tetragonal Cd2BaPAs (P4mm, #99)
functional: DFT-r2SCAN
enthalpy of formation: -0.6 eV atom⁻¹